First-principles data

formula  space group  case  expt.  method  calculated electronic band gap [eV]
Mg5In2Sn2  -  thin (001)-oriented layer, around 12 Å in thickness, indices relative to the ordered structure's axes, outermost In exchanged for Ga  -  HISS  0.0
PtAl4Ge (101) surface  P4/mmm  3.4 Å thick  -  MS1  0.0
Si3GeS4Se4  P1  -  -  HSE12  3.6
aluminium telluride (Al2Te3)  Cc  (010) facet, 6.3 Å thick  bulk Al2Te3 (phase not stated): band gap 2.5 eV  DFT-HSE06  1.7